Computed values

Pb2ZrTiO6 (PZT 50/50) [R3m, rhombohedral], Pd_i center | DFT (r2SCAN) | shortest Pd–O bond length, q = +4 2.00 Å | shortest Pd–O bond length, q = +2 2.03 Å | shortest Pd–O bond length, q = +1 2.19 Å | shortest Pd–O bond length, q = 0 2.09 Å
alpha-beryllium oxide, Pd_i center | DD-RSH-CAM | shortest Pd–O bond length, q = +4 1.90 Å | shortest Pd–O bond length, q = +3 1.92 Å | shortest Pd–O bond length, q = +2 1.85 Å | shortest Pd–O bond length, q = +1 1.94 Å | shortest Pd–O bond length, q = 0 1.90 Å | shortest Pd–Be bond length, q = -2 1.99 Å
ferroelectric lithium tantalate, Pd_Li center | hybrid DFT (HSE06) | shortest Pd–O bond length, q = +3 1.97 Å | displacement of Pd from the lattice site in charge state +3 0.31 Å | shortest Pd–O bond length, q = +2 2.01 Å | displacement of Pd from the lattice site in charge state +2 0.25 Å | shortest Pd–O bond length, q = +1 2.17 Å | displacement of Pd from the lattice site in charge state +1 0.14 Å
magnesium aluminate spinel [Fd-3m, cubic], Pd_i center | DFT (r2SCAN) | shortest Pd–O bond length, q = +3 2.00 Å | shortest Pd–O bond length, q = +2 2.03 Å | shortest Pd–O bond length, q = +1 1.89 Å | shortest Pd–O bond length, q = 0 1.92 Å | shortest Pd–O bond length, q = -2 2.16 Å